Computed values

r2SCAN with HSE06 band edges run on La2O5Pd2 [P42/m], missing Pd atom (remark: further charges may be stable) finished: zero-phonon energy for electron capture at a centre of charge -1 = 2.11 eV, relaxation energy for electron capture in charge state -1 = 0.50 eV, ⟨ħω⟩ (e⁻ capture, initial q = -1) = 47 meV, lower limit on the Huang–Rhys factor for electron capture by a center of charge -1 = 10.6, classical barrier for electron capture by multiphonon emission at a center of charge -1 = 1.28 eV, free-to-bound emission peak (radiative electron capture, initial q = -1) = 1.60 eV